Simulation summary

Compound, Space group, Case, Functional, Mean outward shift of the defect site's first shell of neighbours [Å], Largest shift of a host atom [Å]
TiMoSi2C4, "P3m1, #156", "neutral C on the Si site (site 2 of 2), 32-atom cell", r²SCAN, -0.200, 0.276